DFT results

rubidium silver scandium fluoride Rb2AgSc3F12 in R-3m, no. 166 by r2SCAN meta-GGA -> EFG Vzz (Rb) 0.59 ×10²¹ V/m², η of the EFG at Rb 0.00, magnitude of the Rb quadrupole coupling constant 1.90 MHz, highest-frequency Rb NQR line 0.952 MHz, EFG Vzz (Ag) 9.31 ×10²¹ V/m², η of the EFG at Ag 0.00
Ba4Ge2O in P21/m, no. 11 by r2SCAN meta-GGA -> avg. Bader charge (Ba) 1.18 e, avg. Bader charge (Ge) -1.64 e, avg. Bader charge (O) -1.45 e
Sc-Al compound Sc5Al in P4/mmm, no. 123 by r2SCAN meta-GGA -> N(EF) 0.56 per eV per atom
Ag7SeS3 in Cm, no. 8 by r2SCAN meta-GGA -> Ag-4d N(EF) per eV per Ag atom 0.16, Se-4p N(EF) per eV per Se atom 0.62, S-3p N(EF) per eV per S atom 0.59
strontium iridium silicide SrIrSi in P213, no. 198 by r2SCAN meta-GGA -> calculated E_gap with SO coupling 0.00 eV
Ti-Rh-Au compound Ti2Rh2Au in P4/mbm, no. 127 by r2SCAN meta-GGA -> reflectivity for light of wavelength 450 nm 51 %, reflectivity for light of wavelength 550 nm 53 %, reflectivity for light of wavelength 633 nm 53 %, reflectivity for light of wavelength 650 nm 52 %
Y-Sc-Zn compound YSc2Zn3 in P4/mmm, no. 123 by r2SCAN meta-GGA -> electron occupation of the 4d subshell per yttrium atom 2.6, EF-referenced center of mass of the occupied Y 4d partial DOS -1.79 eV, electron occupation of the 3d subshell per scandium atom 2.1, EF-referenced center of mass of the occupied Sc 3d partial DOS -1.54 eV, electron occupation of the 3d subshell per zinc atom 9.9, EF-referenced center of mass of the occupied Zn 3d partial DOS -7.22 eV
chromium oxide Cr2O3 in R-3c, no. 167 by r²SCAN+U -> net spin moment 0.00 μB per atom
cesium silver bismuth fluoride Cs2AgBiF6 in Fm-3m, no. 225 by r2SCAN meta-GGA -> bulk modulus K 43 GPa
lanthanum iridium boride LaIr2B2 in Fddd, no. 70 by r2SCAN meta-GGA -> calculated E_gap 0.00 eV
Sc2MgIr4In in P4/mmm by r2SCAN meta-GGA -> E_form -0.76 eV atom⁻¹
2H-VTe2 in P63/mmc, no. 194 by r²SCAN+rVV10 -> real part ε1 of the complex permittivity for 633 nm light 8.6, absorptive part ε2 of the complex permittivity for 633 nm light 13
lanthanum zinc germanide LaZn2Ge2 in I4/mmm, no. 139 by r2SCAN meta-GGA -> La-5d N(EF) per eV per La atom 0.67, La-4f N(EF) per eV per La atom 0.14, Zn-3d N(EF) per eV per Zn atom 0.015, Ge-4s N(EF) per eV per Ge atom 0.056, Ge-4p N(EF) per eV per Ge atom 0.35
Ca-Pd-Au compound Ca4Pd7Au6 in Im-3m, no. 229 by r2SCAN meta-GGA -> free-carrier plasma energy without interband screening 4.13 eV, energy of the lowest plasmon mode 8.87 eV, localized surface plasmon resonance quality factor −ε1/ε2 at 633 nm 0.08, opaque-surface solar absorptance α_sol 43 %, visible transmittance T_vis at a film thickness of 10 nm 32 %, ⟨ε2^inter⟩ (800–2500 nm) 28
vanadium chromium boride V2CrB2 in P4/mbm, no. 127 by r2SCAN meta-GGA -> ρλ figure of merit along the worst transport axis 21.4 ×10⁻¹⁶ Ω m², transport spin polarization Pt -33 %
gadolinium rhodium aluminum germanide Gd3RhAl3Ge2 in P-62m, no. 189 by r2SCAN meta-GGA -> electron occupation of the 5d subshell per gadolinium atom 2.2, EF-referenced center of mass of the occupied Gd 5d partial DOS -2.76 eV, electron occupation of the 4f subshell per gadolinium atom 7.0, EF-referenced center of mass of the occupied Gd 4f partial DOS -5.39 eV, electron occupation of the 4d subshell per rhodium atom 8.3, EF-referenced center of mass of the occupied Rh 4d partial DOS -3.00 eV
cesium barium fluoride Cs6BaF8 in Fm-3m, no. 225 by HSE06 hybrid DFT -> calculated minimum direct energy gap 7.05 eV, calculated E_gap with SO coupling 7.02 eV
InSeBr in C2/m, no. 12 by HSE06 hybrid DFT -> calculated minimum direct energy gap 2.26 eV, calculated E_gap with SO coupling 2.24 eV
Ba-Ir-Au-Sn compound Ba2IrAu3Sn4 in P-4m2, no. 115 by r2SCAN meta-GGA -> DOS(EF) (with SOC) 0.53 per eV per atom
V-Mo-Ir-Pt compound VMoIrPt in Pmmm, no. 47, recoil-free γ-ray resonance absorption by iridium-193 by r2SCAN meta-GGA -> Ir isomer shift relative to Ir metal 0.99 mm/s
CsCuHfSe2S in Cmcm by r²SCAN+rVV10 shifted to the HSE06 gap -> calculated absorption onset relative to the band gap 0.03 eV, direct absorption onset at α = 10 μm⁻¹ 2.55 eV, linear absorption coefficient (direct transitions, 589 nm) 3.7 per μm, η_max of an ideal 0.5 μm thick solar cell (direct transitions only) 31.6 %
potassium sodium cerium selenide KNaCeSe3 in P21/m, no. 11 by HSE06 hybrid DFT -> calculated minimum direct energy gap 1.86 eV, calculated E_gap with SO coupling 1.58 eV, calculated smallest same-k valence-to-conduction gap with SOC 1.67 eV
C10H14MnN8O2 in P-1, no. 2 by r²SCAN+rVV10 -> electron occupation of the 2p subshell per nitrogen atom 3.3, nitrogen 2p band centre (filled states only, valence band top at zero) -4.63 eV, electron occupation of the 1s subshell per hydrogen atom 0.7, hydrogen 1s band centre (filled states only, valence band top at zero) -6.31 eV
manganese rhodium arsenide MnRh2As in Immm, no. 71 by r2SCAN meta-GGA -> EFG Vzz (Mn) 3.69 ×10²¹ V/m², η of the EFG at Mn 0.60, magnitude of the Mn quadrupole coupling constant 29.5 MHz, highest-frequency Mn NQR line 8.33 MHz, EFG Vzz (Rh) -1.16 ×10²¹ V/m², η of the EFG at Rh 0.02
AlPoBr in P21/c by r²SCAN+rVV10 -> calculated minimum direct energy gap 2.74 eV, calculated E_gap with SO coupling 2.17 eV
PuP2ClO8 in C2/m, no. 12 by r2SCAN meta-GGA -> μ0M 0.17 T, P(EF) 100 %
BiRhO3 in Pnma by r2SCAN meta-GGA -> me* 2.00 m_0
Sc-Hf-Zr compound Sc3Hf4Zr in Pmm2, no. 25 by r2SCAN meta-GGA -> Sc-3d N(EF) per eV per Sc atom 0.63, Hf-5d N(EF) per eV per Hf atom 0.85, Zr-4d N(EF) per eV per Zr atom 0.64
rubidium iron oxide Rb7Fe2O8 in P21/c, no. 14 by HSE06 hybrid DFT -> calculated E_gap 1.34 eV
thallium lead mercury bromide Tl2PbHgBr4 in C2/m, no. 12 by HSE06 hybrid DFT -> calculated minimum direct energy gap 2.70 eV, calculated E_gap with SO coupling 2.03 eV, calculated smallest same-k valence-to-conduction gap with SOC 2.48 eV
strontium lanthanum nickel oxide SrLaNiO4 in Cmcm, no. 63 by r²SCAN+U -> Ni atomic magnetic moment μ(Ni) 1.18 μ_B
manganese arsenide Mn3As in Cmcm, no. 63 by r2SCAN meta-GGA -> average atomic basin volume of manganese from Bader analysis 12.9 Å³, average atomic basin volume of arsenic from Bader analysis 22.5 Å³